DFT results

1. InGaZnO4 in a low-density amorphous state at 4.75 g/cm³, O atom (bonded to 2 In, 1 Ga and 1 Zn; to 1 In, 1 Ga and 1 Zn without the defect; 3.83 Å from the defect) at interstitial H (charge +1; as a hydroxyl; nearest metals Ga at 2.5 Å, Ga at 2.7 Å, In at 2.8 Å, Ga at 3.3 Å and Ga at 3.9 Å): HSE06 on r2SCAN geometries (remark: such values missed their lab check; a learned potential made the glass; includes a lasting rearrangement of the glass) quadrupole coupling C_Q of ¹⁷O -3.10 MHz